crystal, case, theory, remark, ¹⁷O quadrupole coupling constant (C_Q) [MHz], quadrupole asymmetry parameter η
amorphous InGaZnO4, "O atom (bonded to 2 In, 1 Ga and 1 Zn; 2.92 Å from the defect) at an O vacancy holding one H (charge -1; as H on metal; the missing O was bonded to 2 In and 1 Zn; nearest metals In at 1.9 Å, Zn at 2.2 Å, In at 2.2 Å, Ga at 3.3 Å and Ga at 3.6 Å)", r2SCAN, "such values missed their lab check; a learned potential made the glass; it may ionize in a larger cell; metals trap two of the electrons, and in HSE06 such forms are almost never as stable as charge +1; includes a lasting rearrangement of the glass; the sign means little, as η is near 1", -2.24, 0.90